Computed values

the gas-phase ion-pair formation e⁻ + SiCpMe3 → SiCpMe2⁺ + CH3⁻ + e⁻ by PBE0-D3(BJ)//ωB97X-D3(BJ) (remark: not checked against measurements) → thermochemical onset at 0 K 9.31 eV